First-principles data

PdSi64 (P-43m) by r2SCAN meta-GGA -> lattice thermal conductivity along the most conductive direction at 300 K (BTE, r2SCAN) 7.67 W/(m K), r2SCAN isotope effect P = (κ_pure − κ_nat)/κ_nat on the lattice thermal conductivity at 300 K 2.1 %
CoTi6N4 (Cmcm) by r2SCAN+rVV10, for the best-conducting or the mean polarisation (remark: above a zero of ε1 at 1.92 eV that is too damped to count) -> lowest plasmon energy ħω_p (highest-conductivity or averaged polarization) 12.30 eV